A V_Cl⁰ center (6-fold site) in cesium chloride CsCl2 (space group No. 139) (30-atom cell) was studied in EV93 (remark: doubtful), where its theoretical largest energy gap near the Fermi level equals 1.089 eV.

A B_C center in Si7C (space group No. 121) (1 in 8) was studied in DFT-PBEsol, where its theoretical largest energy gap near the Fermi level equals 0.218 eV and its theoretical HOMO-LUMO gap equals 0.000 eV.

the scandium gallium aluminum nitride Sc2Ga3AlN6 (space group No. 10) was studied in vdW-DF3-opt2, where its theoretical largest energy gap near the Fermi level equals 0.260 eV and its theoretical HOMO-LUMO gap equals 0.260 eV.

Within r2SCANh, an As_Cu center in cuprite Cu2O (1 in 16) (remark: doubtful: the run may have ended in a false, metastable or unconverged electronic or spin state) is found to have a theoretical largest energy gap near the Fermi level of 0.332 eV, a theoretical HOMO-LUMO gap of 0.000 eV, a total spin moment per cell of 0.500 μ_B and a maximum site-projected spin moment of 0.135 μ_B. As measured, undoped Cu2O (cuprite, Pn-3m) has a band gap of 2.0 eV.

Within DFT-PBEsol, Mg3MnN3 (space group P-3) is found to have a theoretical largest energy gap near the Fermi level of 0.488 eV and a theoretical HOMO-LUMO gap of 0.488 eV.

Cl substituting for S (next to 6 Ca) in Ca2MgS3 (space group P-3m1) (1 in 12) was studied in DFT-HSE06, where its theoretical largest energy gap near the Fermi level equals 3.483 eV and its theoretical HOMO-LUMO gap equals 0.000 eV.

SbN2F5 (space group No. 71) was studied in HSE06+D3, where its theoretical largest energy gap near the Fermi level equals 6.342 eV and its theoretical HOMO-LUMO gap equals 6.342 eV.

A Li_i⁰ center in rubidium sodium iridium fluoride RbNaIrF6 (space group No. 149) (27-atom cell) was studied in DFT (LDA), where its theoretical largest energy gap near the Fermi level equals 2.441 eV and its theoretical HOMO-LUMO gap equals 0.000 eV.

A Ti_Sc center (site 3 of 4) in yttrium scandium nitride YSc7N8 (space group No. 47) (1 in 14) was studied in DFT-HSE06, where its theoretical largest energy gap near the Fermi level equals 0.649 eV and its theoretical HOMO-LUMO gap equals 0.000 eV.

Within DFT-HSE06, a neutral H interstitial in Sr2GeO4 (space group I4/mmm) (35-atom cell) is found to have a theoretical largest energy gap near the Fermi level of 4.070 eV and a theoretical HOMO-LUMO gap of 0.000 eV.

Within HSE06+D3, a Te_Se center (site 3 of 3) in GaIn5Se3S3 (space group No. 156) (8.33% Te) is found to have a theoretical largest energy gap near the Fermi level of 1.425 eV and a theoretical HOMO-LUMO gap of 1.425 eV.

Within DFT-PBEsol, GaIn5P5As (space group No. 25) is found to have a theoretical largest energy gap near the Fermi level of 0.436 eV and a theoretical HOMO-LUMO gap of 0.436 eV.

inverse trirutile Cr2WO6 (space group P42/mnm) was studied in DFT-HSE06 (remark: not the ground state), where its theoretical largest energy gap near the Fermi level equals 2.293 eV, its theoretical HOMO-LUMO gap equals 2.293 eV and its maximum site-projected spin moment equals 2.594 μ_B. When it is measured, the ordered moment is 2.14 μB (for Cr, 4.2 K).

Within evGW@r2SCAN, the copper indium aluminum selenide CuIn4AlSe8 (space group No. 111) is found to have a theoretical largest energy gap near the Fermi level of 0.914 eV and a theoretical HOMO-LUMO gap of 0.914 eV.

Al2Ga2AsSb3 (space group No. 6) was studied in r2SCAN+SOC, where its theoretical largest energy gap near the Fermi level equals 0.558 eV and its theoretical HOMO-LUMO gap equals 0.558 eV.

Within r2SCANh, a N_O center (4-fold site) in NaC2O2 (space group No. 14) (12.5% N) is found to have a theoretical largest energy gap near the Fermi level of 1.869 eV, a theoretical HOMO-LUMO gap of 1.869 eV, a total spin moment per cell of 1 μ_B and a maximum site-projected spin moment of 0.333 μ_B.